Computed values

According to DFT (r2SCAN), AlN in F-43m (in tension along [100], other stresses relaxed) (remark: past the first instability in r2SCAN) has a true stress at 22.5% elongation of 63.9 GPa, a true stress at 25% elongation of 70.7 GPa, a true stress at 27.5% elongation of 76.9 GPa, a true stress at 30% elongation of 82.4 GPa, a true stress at 32.5% elongation of 87.2 GPa and a true stress at 35% elongation of 91.1 GPa.
At the r2SCAN with a full core hole level, an O atom (neighbours Ga at 1.82 Å (which has 4 O), In at 2.09 Å (6 O), In at 2.09 Å (5 O)) in a-InGaZnO (In:Ga:Zn = 3:1:1) (defect-free, quenched sample 7, 1 eV broadening, energy scale calibrated to ZnO's measured peak) (remark: not checked against measurements; a learned potential made the glass) shows a maximum cross-section σ_max of the 1st of 2 O K-edge absorption peaks of 1.08 Mb and an O K-edge XAS intensity at the top of peak 2 of 2 (as a cross section) of 0.91 Mb.
At the hybrid DFT (HSE06) level, a near-interfacial V_Ge center in a SiO2-on-Ge(001) stack (0.8 Å into the Ge from interface 1, at a site bonded to 2 Ge + 2 O) (remark: one site in one model; includes a wider rearrangement of the stack; the carrier is trapped on other atoms nearby; not converged with the cell's size; this method missed its lab check; includes rebonding) shows an energy level above the valence band of germanium for a vertical change of charge state from -1 to 0 of -0.16 eV, an E_rel (q: -1 → 0, after the vertical transition) of 0.46 eV and a ΔQ (0/-1) of 21.2 amu^½ Å.
At the DFT-PBEsol level, Co_2 on Ge(100)-(2×1) fully terminated by H at one H per dimer atom (lowest form found, including any reaction with the surface) (remark: the same calculation in r2SCAN+rVV10 missed its lab check; an atom lies within the surface; includes the cost of raising sunken adatoms to the surface; it reacts with the surface, and a lower structure may well be missing) shows an energy released per atom when isolated adatoms aggregate into the cluster (positive if exothermic) of 0.44 eV.
According to rev-vdW-DF2, the band of the O-H stretch of hydrogen-bonded OH bonded to Si (4 modes per cell) at the reacting site before the step O-H* + Hf(NMe2)4 → O-Hf(NMe2)3* + HNMe2 on β-Si3N4(0001) with 6.0 OH and 6.0 NH per nm² (1.5 nm² cell) has an average length of the bonds undergoing the stretching vibration of 0.984 angstrom.
At the r2SCAN on HSE06 geometries level, a pair made of a B-on-C substitution and a B-on-C substitution (B_C–B_C) in 3C-SiC in F-43m (3C polytype, charge +1, spin 1/2, about Cs symmetry, nucleus: C with 4 Si at 1.84 to 1.91 Å, 3.14 Å from the atom with the most spin) (remark: probably depends on the cell's size; in a test radical the isotropic part was over 25% off the all-electron value) shows an isotropic HFCC for ¹³C of 6.59 MHz and a dipolar ¹³C hyperfine coupling constant T (A∥ = a_iso + 2T) of 4.34 MHz.
At the HISS level, an As-on-Se substitution (As_Se) in ZnSe (net spin 1 μB at charge 0 and 0 μB at charge -1) (remark: such values missed their lab check) shows a vertical emission energy for radiative electron capture at charge state 0 of 1.50 eV, a vertical photoionization energy for electron emission from charge state -1 of 2.51 eV, a vertical photoluminescence energy for hole capture at charge -1 of 0.35 eV and a vertical optical ionization energy, hole to the valence band, initial charge state 0 of 1.37 eV.
At the rev-vdW-DF2//r2SCAN+rVV10 level, RuCp2 adsorbed on a free monolayer of MoSe2 (coverage 0.66 per nm², intact) (remark: not checked against measurements) shows an E_ad (negative values indicate attraction to the surface) of -0.43 eV.
At the PBEsol on HSE06 geometries level, a pair made of an Y-on-Hf substitution and a W-on-Hf substitution (Y_Hf–W_Hf) in ZrHfO4 in Pc (polar orthorhombic phase, Hf and Zr in alternate (001) planes, charge -1, spin 1, about C1 symmetry, nucleus: O with 1 W at 2.10 Å, 2 Zr at 2.17 to 2.25 Å and 1 Hf at 2.23 Å, 2.1 Å from the atom with the most spin) shows a Fermi contact hyperfine coupling a_iso of ¹⁷O of 1.74 MHz, an A_dip(¹⁷O) (A∥ = A_iso + 2A_dip) of 1.84 MHz, a ¹⁷O nuclear quadrupole coupling e²Qq/h of 1.50 MHz and a net unpaired spin inside the atomic Voronoi polyhedron of 0.066 electrons.
According to r2SCAN-D4/SMD//B3LYP-D4, water attack facilitated by H3PO4(aq) on the SiN_x model cluster Si(OH)3-NHSiF3 with rupture of the Si–N bond (3 further explicit waters, etchant at 1 mol/L, associative path) (remark: this method missed its lab check; the change with temperature is unreliable; ωB97M-V's Si-N barriers are far below those from measured etch rates) has a decadic logarithm of the Eyring–Polanyi rate per bond in s⁻¹ at 80 °C with etchant at 1 mol dm⁻³ of 1.5 and a decadic logarithm of the Eyring–Polanyi rate per bond in s⁻¹ at 160 °C with etchant at 1 mol dm⁻³ of 1.5.
According to r2SCAN molecular dynamics, the recoil ejection of WO from the surface of half-monolayer O on W(110), (2×1) structure with O in threefold-coordinated hollow sites (kick along the outward normal to the group WO as a whole with ligands that it shared with its neighbours, which has 10 W-W and 2 O-W bonds to the surface and whose W lies 1.20 Å below the highest atom, 1.13 nm² cell at 0 K, one trajectory after a recoil of 10.74 eV, the departing fragment being the kicked atoms with any ligands that hung on them, less any that have broken away) has a restoring force acting on the outgoing fragment, t = 202.41 fs of -1.20 eV/Å, a restoring force acting on the outgoing fragment, t = 268.41 fs of 0.42 eV/Å and a restoring force acting on the outgoing fragment, t = 349.4 fs of -0.95 eV/Å.
According to PBE0-D3(BJ) on r2SCAN+rVV10 geometries, the reaction Si-O + HBr → Si-Br + H-O of one molecule with one Si-O bond in amorphous SiOCN with 11 at.% H (Si40O40N18C10H14 model) (lowest found in a search over such bonds) (remark: the same calculation in r2SCAN+rVV10 missed its lab check on reaction energies; the glass is a bond-switching model) has an energy change on reaction, starting from the free gas and the gas-free glass (negative when favoured) of -0.59 eV.
At the rev-vdW-DF2 level, the reaction Al(CH3CH(CH2)CH3)2(hfac)* → Al(CH3CH(CH2)CH3)(hfac)* + CH3CH(CH2)CH3* on Al/Cu-terminated θ-CuAl2(101) (hfac: hexafluoroacetylacetonate) (remark: this method puts whole depositions too far uphill; the surface itself rearranges) shows a reaction energy relative to isolated adsorbed species, without coadsorbate interactions of -0.53 eV.
According to rev-vdW-DF2//r2SCAN+rVV10, a neutral Ge atom on Ga's site in GaAs (111)A (clean, 2x2 reconstruction) (1.66 nm² cell) (remark: r2SCAN+rVV10 missed its lab check) has a ΔE(5→1) for segregation between atomic layers (negative if favourable) of -0.35 eV and an energy change on moving the solute from the fifth to the third atomic layer (negative if favourable) of -0.16 eV.
At the r2SCAN+rVV10 with HSE06 band edges level, Pd on Ge's site in cristobalite-like GeSe2 in I-42d (in the growth that favours it most, with chemical potentials relative to the elements of -0.69 eV for Pd and -0.63 eV for Ge) (remark: an unsure finite-size correction; not checked against measurements) shows a defect formation energy of the -4 charge state for E_F at the valence band edge of 9.31 eV.
According to r2SCAN+rVV10, the etch step (*Br)(*OH)GaBr2 → the surface without it + GaBr3(g) (GaBr3 leaving; once the site has reacted with 3 HBr) on pristine amorphous InGaZnO4 (at the Ga that starts bonded to O at 1.93, Br at 2.28, Br at 2.28 and Br at 2.39 Å, whose 1.93 Å bond breaks, 1.16 nm² cell) (remark: it's only for a move to another site; one patch of a glass that a learned potential made; the saddle may be that of another motion; so low a frequency is only rough) has a lower bound on the magnitude of the TS imaginary frequency of 18 cm⁻¹.
At the r2SCAN on HSE06 geometries level, a Mg-on-Al substitution (Mg_Al) in theta-Al2O3 (charge 0, spin 1/2, on the Al site with 6 O at a mean 1.93 Å, about C1 symmetry, nucleus: Mg with 6 O at 1.96 to 2.12 Å, part of the defect, 2.12 Å from the atom with the most spin) (remark: HSE06, which gave the structure, may spread the hole too far) shows a magnesium-25 quadrupole coupling constant eQV_zz/h of 6.52 MHz and a net unpaired spin inside the atomic Voronoi polyhedron of -0.004 electrons.
According to RPBE//rev-vdW-DF2, TiCl4(ads) on Ti5Si3(0001) with Si/Ti termination (remark: the same calculation in rev-vdW-DF2 missed its lab check; the program warned about an electronic state) has an adsorption energy, with more negative values meaning stronger binding of -1.37 eV and a formation energy w.r.t. Ti(s) + HCl(g) + H2(g) of -6.04 eV.
At the harmonic transition-state theory on r2SCAN+rVV10//rev-vdW-DF2 level, the fragmentation SiH3N(CH3)2(a) → N(CH3)2(a) + SiH3(a) on (210)-oriented HfSi with silicon termination (axis convention b < c < a) (remark: the same calculation in rev-vdW-DF2 missed its lab check on barriers) shows a log₁₀ of the forward rate constant k_f (s⁻¹) at 200 °C of 6.7, a log₁₀ of the forward rate constant k_f (s⁻¹) at 300 °C of 7.8, a log₁₀ of the forward rate constant k_f (s⁻¹) at 400 °C of 8.6, a log10 of the reverse rate constant in s⁻¹ at 300 °C, per site at unit coverages of 7.6 and a base-10 logarithm of the reactive sticking coefficient at 300 °C of 0.0.
According to transition-state theory on r2SCAN+rVV10 with RPBE's prefactor, the isolated Pt adatom on Ni(111) at an A step (square microfacet) (remark: this method missed its lab check on barriers) has a hopping rate per path for step descent at 25 °C of 0.37 s⁻¹, a hopping rate per path for step descent at 100 °C of 130 s⁻¹, a hopping rate per path for step descent at 250 °C of 99000 s⁻¹ and a hopping rate per path for step descent at 400 °C of 3.9e+06 s⁻¹.
According to PBEsol (partly with r2SCAN force constants) + T-matrix and Boltzmann transport, a C-on-Al substitution (C_Al) in AlSb (charge -1, no free-carrier scattering, 1e20 defects/cm³, 300 K, relaxation-time approximation) (remark: the same calculation in r2SCAN missed its lab check on dopants that give free carriers; the defect's scattering is probably a little low; from a small supercell, whose images affect the defect strongly) has a frequency below which phonons contribute 50% of κ_L of 1.2 THz and a phonon mean free path at 50% cumulative thermal conductivity of 300 nm.
At the DFT (r2SCAN) level, a Ga atom (bonded to 5 O; to 4 O without the defect; 2.77 Å from the defect) at an O vacancy holding two H (charge +2; as one H on metal and a hydroxyl; the missing O was bonded to 1 In and 2 Ga; nearest metals Ga at 1.9 Å, In at 1.9 Å, Ga at 3.1 Å, Ga at 3.2 Å and Ga at 3.6 Å) in amorphous In-Ga-Zn oxide (In:Ga:Zn = 2:3:1) (remark: not checked against measurements; a learned potential made the glass; includes a lasting rearrangement of the glass; without the cell's charged background, about 0.2 eV higher per unit of positive charge; with the core hole its sign may differ) shows a Ga 1s XPS binding energy shift (initial-state approximation) referenced to the mean of all Ga sites in the defect-free film of -0.23 eV and a Ga 1s binding energy shift without final-state effects, relative to the same atom in the absence of the defect of 0.05 eV.
At the LAK with a full core hole on r2SCAN geometries level, an O atom (neighbours Ga at 1.86 Å (which has 4 O), Ga at 1.91 Å (4 O), Ga at 2.06 Å (5 O); 1.6 Å from the defect) at an O vacancy (charge +2; the missing O was bonded to 2 Ga and 1 Zn; nearest metals Ga at 2.0 Å, Ga at 2.1 Å, Zn at 2.5 Å, Ga at 3.6 Å and Zn at 3.7 Å) in Ga-Zn-O in the amorphous phase (Ga:Zn at. ratio 5:1) (1 eV broadening, energy scale calibrated to ZnO's measured peak) (remark: not checked against measurements; a learned potential made the glass) shows a maximum cross-section σ_max of the 1st of 3 O K-edge absorption peaks of 1.41 Mb, an O K-edge XAS intensity at the top of peak 2 of 3 (as a cross section) of 0.53 Mb and a photoabsorption cross-section σ at the 3rd of 3 O K-edge peaks of 0.49 Mb.
At the PBEsol on HSE06 geometries level, an Ag-on-Si substitution (Ag_Si) in zinc-blende SiGe (an ordered alloy, charge -1, spin 1, about C3v symmetry, nucleus: Si with 4 Ge at 2.39 to 2.41 Å, 3.9 Å from the atom with the most spin, mean of 6 alike) (remark: the ground state is unsure; the isotropic part lacks core polarization) shows an isotropic hyperfine constant a(²⁹Si) of -5.40 MHz and an axial component b of the ²⁹Si hyperfine tensor (A∥ = a + 2b) of -1.84 MHz.